Computed values

Q: What does r2SCAN+rVV10 give for the reaction H2O(g) → OH* + H* (dissociative adsorption; OH goes to the Ga atom and H to the As atom) at the two atoms of one dimer (bare Ga and bare As) on adsorbate-free GaAs(001) with the c(4×4)α structure (middle dimer in its block, cell area 1.28 nm²)?
A: The length of the new O-Ga bond in the product is 1.80 Å and the length of the new H-As bond in the product is 1.51 Å.